| formula | case | method | net rise of the GeH2 over the first 309.34 fs [Å] | net rise of the GeH2 over the first 405.34 fs [Å] | net rise of the GeH2 over the first 510.34 fs [Å] | net rise of the GeH2 over the first 627.34 fs [Å] |
|---|---|---|---|---|---|---|
| HF-modified H:Si0.5Ge0.5(100)-(2×1) (3.3 added HF/nm², originally one H per dimer atom) | recoil ejection of GeH2 from the surface, GeH2 launched as a whole with 6.368 eV along the outward normal, its Ge having 2 bonds to surface Si and lying 3.16 Å below the outermost atom, 1.22 nm² surface cell, T = 0 K, single trajectory | r²SCAN molecular dynamics | 3.5 | 4 | 4.5 | 5 |